compound & symmetry & functional & result \\
\hline
Pd5Cu2In & I4/mmm, tetragonal & r²SCAN & intensity reflection coefficient at 450 nm 57 %; intensity reflection coefficient at 550 nm 62 %; intensity reflection coefficient at 633 nm 64 %; intensity reflection coefficient at 650 nm 65 % \\
Ca2Rh3PdGa4 & P-4m2, tetragonal & r²SCAN & average Ca Bader charge 1.44 e; average Rh Bader charge -1.06 e; average Pd Bader charge -0.72 e; average Ga Bader charge 0.25 e \\
Sr6AlRu2O12 & C2/m & r²SCAN & average Sr Bader charge 1.59 e; average Al Bader charge 2.59 e; average Ru Bader charge 1.95 e; average O Bader charge -1.34 e \\
CrRhPt4 & Fddd, orthorhombic & r²SCAN & largest on-site spin moment (sphere-integrated) 3.02 μB \\
RbCrSbCl6 & C2 & HSE & calculated Eg^dir 3.40 eV; bandgap calculated with spin–orbit coupling (SOC) 3.37 eV \\
NaLiCO3 & P1, triclinic & r²SCAN & Eg (r2SCAN, no SOC) 5.38 eV \\
CuH4P2O6 & P2_1/c, monoclinic & r²SCAN & conduction-band density-of-states effective mass 17 m_0; CB effective density of states at 300 K 1.8e+21 cm^-3; E(next same-spin CB) − E(lowest CB) 0.00 eV; effective hole mass 5.6 m_0; density of states effective mass of holes 5.2 m_0; VB effective density of states at 300 K 3e+20 cm^-3 \\
YCo2Zn10 & Fmmm, orthorhombic & r²SCAN & Y 4d PDOS per atom integrated over occupied states 2.9; occupied Y 4d band center relative to the Fermi level -2.31 eV; Co 3d PDOS per atom integrated over occupied states 8.0; occupied Co 3d band center relative to the Fermi level -2.18 eV; Zn 3d PDOS per atom integrated over occupied states 10; occupied Zn 3d band center relative to the Fermi level -7.61 eV \\